Simulation summary

3R-MoSe2 (R3m), neutral Se vacancy (site 1 of 2), 36-atom cell, Se-rich
functional: rVV10
formation enthalpy: 2.65 eV

SrAg2Ge2 (I4/mmm), neutral vacancy on the Ag sublattice (V_Ag), 25-atom cell, from the pure elements
functional: MACE-MPA-0 (machine-learned potential)
formation enthalpy: 0.72 eV

tetragonal CsAuCl3 perovskite, neutral interstitial Cl (Cl_i), 30-atom cell, from the pure elements
functional: PBE+D3
remark: doubtful: it includes the strain energy of another functional's geometry
formation enthalpy: 1.05 eV

LiHS (Pmc21), neutral vacancy on the H sublattice (V_H) (site 1 of 2), 24-atom cell, from the pure elements
functional: r2SCAN
formation enthalpy: 1.56 eV